DFT results

Calculations on an In atom (neighbours O at 2.03, 2.13, 2.18 and 2.20 Å; nearest metal Zn at 3.03 Å; 1.82 Å from the defect) with the most spin in its sphere at an O vacancy (charge +1; the missing O was bonded to 2 In, 1 Ga and 1 Zn; nearest metals In at 1.8 Å, In at 2.1 Å, Ga at 2.1 Å, Zn at 2.7 Å and In at 3.1 Å) in amorphous-phase InGaZnO4 with LAK on r2SCAN geometries (remark: a learned potential made the glass) yield a l = 0 component of the spin population in the atom's PAW augmentation sphere of 0.085 electrons, a spin-up minus spin-down p occupancy of the atom's PAW sphere of 0.074 electrons and a d spin density integrated over the atom's PAW sphere of 0.006 electrons.